DFT results

- orthorhombic Rh₃SnBi (Pnma): DFT-r2SCAN formation energy -0.27 eV per atom
- monoclinic Zn₃Al₂Sb₂Te₃ (C2): r²SCAN+rVV10 formation energy -0.39 eV per atom
- wurtzite-derived zinc silicon nitride: DFT-r2SCAN formation energy -0.97 eV per atom
- triclinic Bi₅As₁₁O₂₃ (P1): DFT-r2SCAN formation energy -1.26 eV per atom